Simulation summary

formula	space group	case	functional	remark	result
AuCs2As	No. 63	biaxially strained by +0.75% in the (001) plane	DFT-PBEsol	-	computed E_gap 0.75 eV
CuLuSSe	No. 156	-	DFT-r2SCAN	-	heat of formation -1.47 eV/atom
GaAlBaSe4	No. 40	-	MVS	-	electron effective mass 0.47 m_0
In2ScYN4	No. 10	-	DFT (LDA)	doubtful	m_h* (harmonic average over directions) 0.593 m_0
Ba2MoO4	I4/mmm	-	PBEsol+SOC	-	near-Fermi-level density of states (DOS, window half-width ≈ 0.2 eV) 0.391 states/eV per atom
Co3CrV2Ta6	No. 71	-	DFT-r2SCAN	doubtful	heat of formation -0.07 eV/atom
Al2GaInN4	No. 160	biaxially strained by -2.4% in the (0001) plane	DFT-PBEsol	-	cell volume per atom 11.4 Å3/atom
CaCu	R-3m	-	DFT-r2SCAN	-	phonon contribution to the basal-plane electrical resistivity at 300 K 7.939 μΩ·cm; ρ_ph(300 K) along c 10.23 μΩ·cm; e-ph coupling constant 0.195; mean free path of electrons at 300 K 17.31 nm